{"formula": "tetragonal RuRh3Ga4", "sg": "#123", "xc": "GGA-PBEsol", "remark": "without LO-TO splitting", "highest zone-center phonon frequency [cm-1]": 247}
{"formula": "Ba2CaTe3", "sg": "P-3m1", "xc": "GGA-PBEsol", "remark": "without LO-TO splitting", "highest zone-center phonon frequency [cm-1]": 186}